DFT results

crystal  system  functional  remark  average first-shell Ru–F distance [Å]  ⟨r(Ru–O_oxo)⟩ [Å]  average ruthenium–water bond length [Å]  count of donated hydrogen bonds to outer-sphere water  number of hydrogen bonds accepted from outer-sphere water molecules
aqueous [RuOF4(H2O)] complex  triplet state, octahedral geometry  B3LYP-D4/C-PCM with 12 explicit outer waters  spin-contaminated  1.893  1.693  1.989  2  2